[DFT-PBEsol] β-Si3N4(0001) with 6.0 NH2/nm² and 6.0 NH/nm², band of the scissor of NH2 bonded to Si (2 modes per cell) at the reacting site after the step N-H* + Si(nPr)Cl3 → N-Si(nPr)Cl2* + HCl, 1.5 nm² surface cell (remark: not checked against measurements; the product may have lower forms): IR band intensity per simulation cell (electric field along the surface normal) = 27 km/mol
[r2SCAN+rVV10] OH-terminated α-cristobalite SiO2(101) with 4.9 single Si-OH groups per nm², band of the Mo-O stretch of O bonded to Mo and Si (mixed with the Si-O stretch of O bonded to Mo and Si; one mode per cell) at the reacting site before the step O-MoCl4* + H2O + H2O → O-MoCl3(OH)* + HCl + H2O (earlier: MoCl5 binds at O-H and loses Cl as HCl), 1.6 nm² surface cell (remark: not checked against measurements): IR band intensity per simulation cell (electric field along the surface normal) = 370 km/mol
[rev-vdW-DF2] H/Si(001)-(2×1) (fully covered apart from the reacting sites), band of the antisymmetric B-H stretch of BH2 bonded to Ge and Si (one mode per cell) at the reacting site after the step BH3(g) → BH2* + H* (at the two atoms of one dimer (bare Si and bare Ge)), 2.4 nm² surface cell (remark: not checked against measurements; the product may have lower forms): IR band intensity per simulation cell (electric field along the surface normal) = 0.0 km/mol
[r2SCAN+rVV10] AlN(10-10), with one NH2 on each top Al and one H on each top N, band of the Al-N stretch of NH bonded to Al and Hf (mixed with the Hf-N stretch of NH bonded to Al and Hf; wag of NH2 bonded to Al and Hf; one mode per cell) at the reacting site after the step N-H* + HfCl4 → N-HfCl3* + HCl, 0.9 nm² cell (remark: not checked against measurements; noisy force constants; the product may have lower forms): IR band intensity per simulation cell (electric field along the surface normal) = 28 km/mol
[rev-vdW-DF2] hydroxylated (001) face of monoclinic-phase HfO2 with bridge-bonded OH at an areal density of 7.6 nm⁻², band of the symmetric C-H stretch of CH3 bonded to Si (3 modes per cell) at the reacting site after the step O-H* + SiMe3(NMe2) → O-SiMe3* + HNMe2, 1.1 nm² surface cell (remark: not checked against measurements; the product may have lower forms): IR band intensity per simulation cell (electric field along the surface normal) = 1.6 km/mol